Computed values

1. NaNi₄P₂ (P4₂/mnm): r²SCAN+rVV10 mass per unit volume 6.25 g/cc, ΔE vs. competing phases 9 meV per atom, cohesive energy per atom 4.47 eV per atom, density of states at the Fermi energy 0.60 per eV per atom
2. GaSe₃S₃Br₃ (P1̄): r²SCAN+D4 mass per unit volume 3.50 g/cc
3. BaFe2O4 (I-4): r²SCAN+U mass per unit volume 4.30 g/cc, ΔE vs. competing phases 50 meV per atom [experiment: BaFe2O4 (hexagonal, P63/mmc): density = 4.78 g/cm³ (298 K, X-ray)]
4. BaMnCu₃Ge₃ (P4/nmm): r²SCAN+rVV10 mass per unit volume 6.84 g/cc, ΔE vs. competing phases 95 meV per atom, cohesive energy per atom 3.99 eV per atom, density of states at the Fermi energy 0.34 per eV per atom
5. VO(OH) (Pnma): r²SCAN mass per unit volume 3.99 g/cc, ΔE vs. competing phases -15 meV per atom, cohesive energy per atom 5.24 eV per atom [experiment: density = 4 g/cm³ (montroseite)]
6. Ca₂La₃Sb₃As (P6₃/mcm): r²SCAN mass per unit volume 5.61 g/cc, ΔE vs. competing phases 63 meV per atom, cohesive energy per atom 4.33 eV per atom, density of states at the Fermi energy 0.74 per eV per atom
7. LuSBr (Pmmn): optB86b-vdW mass per unit volume 5.75 g/cc, ΔE vs. competing phases -13 meV per atom [experiment: density = 5.67 g/cm³ (FeOCl type, X-ray density)]
8. palladium pyrophosphate (P3̄1m): r²SCAN mass per unit volume 4.37 g/cc, ΔE vs. competing phases 111 meV per atom, cohesive energy per atom 4.70 eV per atom
9. P5N5Cl10 (P1): r²SCAN+D4 mass per unit volume 1.99 g/cc, ΔE vs. competing phases 53 meV per atom [experiment: P5N5Cl10 (Pnma): density = 1.98 g/cm³ (cyclic trimer)]
10. La₂AlRhO₆ (P2₁/c): r²SCAN+rVV10 mass per unit volume 7.21 g/cc, ΔE vs. competing phases 16 meV per atom, cohesive energy per atom 6.57 eV per atom
11. MnVO₄ (Imma): r²SCAN+U mass per unit volume 4.46 g/cc, ΔE vs. competing phases 5 meV per atom
12. La4C2Cl5 (Immm): r²SCAN+rVV10 mass per unit volume 4.67 g/cc, ΔE vs. competing phases -34 meV per atom, cohesive energy per atom 5.57 eV per atom, density of states at the Fermi energy 0.19 per eV per atom